Mg3TiVN5 (P21) by r2SCAN meta-GGA → volume 12.2 Å³ per atom
Ti3Os3SiP2 (P-62m) by r2SCAN+rVV10 → magnetic moment 0.00 μB per atom